Computed values

compound, system, theory, "relaxation volume (charge +1, Fermi level at the valence band top) [Å³]", "relaxation volume (charge +1, Fermi level at the conduction band bottom) [Å³]", "slope of the formation energy with tensile biaxial strain in the (001) plane (charge +1, Fermi level at the valence band top) [meV/%]", "slope of the formation energy with tensile strain under uniaxial stress along [110] (charge +1, Fermi level at the valence band top, minimum over orientations) [meV/%]", "slope of the formation energy with tensile strain under uniaxial stress along [110] (charge +1, Fermi level at the valence band top, maximum over orientations) [meV/%]"
zinc-blende InP, "phosphorus–selenium defect pair (PIn–SeP), ground-state configuration in each charge state", DFT-r2SCAN, 0.1, 13.8, 0, -57, 56